{"compound": "Ca2MgO3(001) surface", "space_group": "#71", "system": "d_slab = 9.8 Å", "method": "HSE03", "VBM depth below vacuum [eV]": 3.97}
{"compound": "SrAs2O6", "space_group": "P63/mcm", "system": "(10-11) surface, 7.9 Å film", "method": "r²SCAN", "VBM depth below vacuum [eV]": 7.32}
{"compound": "YHBrI", "space_group": "#186", "system": "two-dimensional (2D) nanosheet, number of layers: 2", "method": "mTASK", "remark": "doubtful", "VBM depth below vacuum [eV]": 6.32}
{"compound": "ordered AgTe0.5S1.5(010) surface", "space_group": "#9", "system": "d_slab = 17.0 Å", "method": "HISS+SOC", "VBM depth below vacuum [eV]": 6.06}
{"compound": "YBr3 (yttrium bromide)", "space_group": "#148", "system": "two-dimensional (2D) nanosheet, thickness 1 layer", "method": "HISS", "VBM depth below vacuum [eV]": 8.88}
{"compound": "Rb2KOCl(110) surface", "space_group": "#63", "system": "d_slab = 15.8 Å", "method": "PBEsol", "VBM depth below vacuum [eV]": 2.01}
{"compound": "Ga2AlBAs4(010) surface", "space_group": "#8", "system": "d_slab = 7.7 Å", "method": "HSE06", "VBM depth below vacuum [eV]": 5.49}
{"compound": "AgInSe2", "space_group": "R3m", "system": "(11-20) surface, 4.3 Å film", "method": "vdW-DF-C09", "VBM depth below vacuum [eV]": 5.75}